{"formula": "monoclinic hafnium oxide", "case": "complex of Sn on the Hf site and Zr on the Hf site, charge -1, spin 1/2, about C1 symmetry, nucleus: O with 3 Hf at 2.10 to 2.21 Å and 1 Sn at 2.35 Å, 2.35 Å from the atom with the most spin", "xc": "PBEsol on HSE06 geometries", "remark": "this charge is never the stable one", "Fermi contact hyperfine coupling a_iso of ¹⁷O [MHz]": -51.4, "A_dip(¹⁷O) (A∥ = A_iso + 2A_dip) [MHz]": -5.61, "electric quadrupole interaction constant eQV_zz/h of O-17 [MHz]": -1.54, "N↑ − N↓ in the atom's Voronoi cell [electrons]": 0.054}
{"formula": "monoclinic zirconia", "sg": "#14", "case": "Au on the Zr site, charge 0, spin 1/2, about C1 symmetry, nucleus: O with 3 Zr at 2.08 to 2.18 Å and 1 O at 2.38 Å, 2.38 Å from the atom with the most spin", "xc": "DD-PBE0 on HSE06 geometries", "remark": "this charge is never the stable one", "Fermi contact hyperfine coupling a_iso of ¹⁷O [MHz]": -33.0, "A_dip(¹⁷O) (A∥ = A_iso + 2A_dip) [MHz]": -30.0, "electric quadrupole interaction constant eQV_zz/h of O-17 [MHz]": -2.48, "N↑ − N↓ in the atom's Voronoi cell [electrons]": 0.180}
{"formula": "alpha-alumina", "case": "Ag in an interstitial position, charge +2, spin 1/2, about Ci symmetry, nucleus: O with 4 Al at 1.84 to 1.98 Å, 4.63 Å from the atom with the most spin, mean of 2 alike", "xc": "HSE06", "Fermi contact hyperfine coupling a_iso of ¹⁷O [MHz]": -1.98, "A_dip(¹⁷O) (A∥ = A_iso + 2A_dip) [MHz]": -1.04, "electric quadrupole interaction constant eQV_zz/h of O-17 [MHz]": 2.34, "electric field gradient asymmetry parameter": 0.55, "N↑ − N↓ in the atom's Voronoi cell [electrons]": 0.005, "PAW-sphere p spin population of the atom [electrons]": 0.005}